Simulation summary

compound; symmetry; case; functional; remark; result
In3AlN3P; P3m1, #156; -; HSE06; -; formation energy -0.1 eV atom⁻¹
Al6P5As; Pmm2, #25; -; LAK; -; conduction-band effective mass 0.34 mₑ
Rb2KTlCl4; P2/m; -; r2SCAN+SOC; -; conduction-band effective mass 0.83 mₑ
MgPdNiIn intermetallic; F-43m, #216; -; r2SCAN; -; ρ(300 K) 7 μΩ·cm
Co4Pt intermetallic; Immm, #71; -; PET-OMat-S (machine-learned potential); without LO-TO splitting; highest Γ-point phonon frequency 236 cm^-1
calcium peroxide (CaO2); Pna21, #33; -; vdW-DF-cx; -; computed minimum direct band gap 3.496 eV
CaCu4In intermetallic; F-43m, #216; +0.75% uniaxial strain along [001]; r2SCAN; -; "density of states within about 0.2 eV of the Fermi energy 0.453 states/eV per atom; total energy per atom referenced to zero strain 0.275 meV atom⁻¹; uniaxial stress (+ tensile, − compressive) 0.734 GPa"
Sc2PdAl6; P-3m1; -; r2SCAN; -; computed energy gap 0.0 eV
PdAgZnIn intermetallic; F-43m, #216; -; r2SCAN; -; formation energy -0.3 eV atom⁻¹
Mo2WAl intermetallic; Fm-3m, #225; -; PBEsol; -; atomic volume 15 Å³/atom
B19 MoRh; -; +2.4% uniaxial strain along [010], other dimensions held; HSE06; -; lowest ω_opt(Γ) (< 0 if imaginary) -100.2 cm^-1
Nb2TaMo intermetallic; Fm-3m, #225; -; optB86b-vdW; -; atomic volume 17 Å³/atom